compound & system & functional & remark & lowest segregation energy, referenced to a substitutional site in bulk MoSi2 (negative values favour segregation) [eV] \\
\hline
MoSi2 (C11b) (211) twin boundary with Cu on Si sites & one solute per 0.85 nm² of boundary area & r2SCAN meta-GGA & not checked against measurements & -1.05 \\